Computed values

1. Ba2SrZn3F12 (R-3m): r2SCAN meta-GGA formation energy -3.3 eV/atom
2. Pd5Cu2Ag5 (C2/m): r2SCAN meta-GGA formation energy 0.0 eV/atom